PW6B95-D3(BJ)//ωB97X-D3(BJ) gives the gas-phase silylation MoO2F2 + SiH4 → MoO2(SiH3)F + HF (remark: not checked against measurements) a ΔH‡(298 K) relative to separated reactants on the singlet surface of 162.2 kJ/mol.